Computed values

When cubic pyrochlore calcium pyroniobate is calculated with DSH, the calculated width of the largest electronic gap close to E_F is 3.677 eV and the calculated occupied-unoccupied gap is 3.677 eV. Measurements on Ca2Nb2O7 (phase not stated) find a band gap of 4.3 eV (powder).
We ran HSE06 on P substituting for O (5-fold site) in Ba2LaNbO6 (space group C2/m) (1 in 24) and found that its calculated width of the largest electronic gap close to E_F is 1.522 eV, its calculated occupied-unoccupied gap is 1.410 eV, its total spin moment m_s of the cell is 1 μB and its largest atomic spin magnetic moment is 0.506 μB.